Nb3P (space group P4_2/n)
functional: RPBE//rev-vdW-DF2
remark: not checked against measurements
free energy of formation from the elements (solid Nb + black phosphorus) at 200 °C, harmonic approximation: -0.635 eV atom⁻¹
free energy of formation from the elements (solid Nb + black phosphorus) at 300 °C, harmonic approximation: -0.629 eV atom⁻¹
free energy of formation from the elements (solid Nb + black phosphorus) at 400 °C, harmonic approximation: -0.624 eV atom⁻¹

Cu4O3 (space group Fddd)
functional: r2SCAN+rVV10//rev-vdW-DF2
remark: not checked against measurements; open d shells are described poorly without a U
harmonic-phonon reaction free energy for formation from solid Cu and O2 gas (200 °C, 1 bar): -0.484 eV atom⁻¹
harmonic-phonon reaction free energy for formation from solid Cu and O2 gas (300 °C, 1 bar): -0.448 eV atom⁻¹
harmonic-phonon reaction free energy for formation from solid Cu and O2 gas (400 °C, 1 bar): -0.411 eV atom⁻¹

D022 Al3Nb (space group I4/mmm)
functional: RPBE//rev-vdW-DF2
remark: not checked against measurements
Gibbs free energy of formation at 200 °C (harmonic approximation): -0.380 eV atom⁻¹
Gibbs free energy of formation at 300 °C (harmonic approximation): -0.372 eV atom⁻¹
Gibbs free energy of formation at 400 °C (harmonic approximation): -0.364 eV atom⁻¹

AlPd2 (space group Pnma)
functional: RPBE//rev-vdW-DF2
remark: not checked against measurements; counts from a falsely ferromagnetic state of an element
Gibbs free energy of formation at 200 °C (harmonic approximation): -0.802 eV atom⁻¹
Gibbs free energy of formation at 300 °C (harmonic approximation): -0.802 eV atom⁻¹
Gibbs free energy of formation at 400 °C (harmonic approximation): -0.801 eV atom⁻¹

α-Al2O3
functional: RPBE//rev-vdW-DF2
remark: not checked against measurements
harmonic-phonon reaction free energy for formation from solid Al and O2 gas (200 °C, 1 bar): -2.439 eV atom⁻¹
harmonic-phonon reaction free energy for formation from solid Al and O2 gas (300 °C, 1 bar): -2.375 eV atom⁻¹
harmonic-phonon reaction free energy for formation from solid Al and O2 gas (400 °C, 1 bar): -2.311 eV atom⁻¹

WAl12 (space group Im-3)
functional: rev-vdW-DF2
remark: not checked against measurements
Gibbs free energy of formation at 200 °C (harmonic approximation): -0.074 eV atom⁻¹
Gibbs free energy of formation at 300 °C (harmonic approximation): -0.072 eV atom⁻¹
Gibbs free energy of formation at 400 °C (harmonic approximation): -0.069 eV atom⁻¹

F4MoO (space group P2_1/c)
functional: rev-vdW-DF2
remark: not checked against measurements; has imaginary modes
harmonic free energy of formation at 200 °C from solid Mo and O2 gas at 1 bar and F2 gas at 1 bar: -2.192 eV atom⁻¹
harmonic free energy of formation at 300 °C from solid Mo and O2 gas at 1 bar and F2 gas at 1 bar: -2.129 eV atom⁻¹
harmonic free energy of formation at 400 °C from solid Mo and O2 gas at 1 bar and F2 gas at 1 bar: -2.067 eV atom⁻¹

hexagonal Si2Ta
functional: RPBE//rev-vdW-DF2
remark: not checked against measurements
Gibbs free energy of formation at 200 °C (harmonic approximation): -0.438 eV atom⁻¹
Gibbs free energy of formation at 300 °C (harmonic approximation): -0.435 eV atom⁻¹
Gibbs free energy of formation at 400 °C (harmonic approximation): -0.433 eV atom⁻¹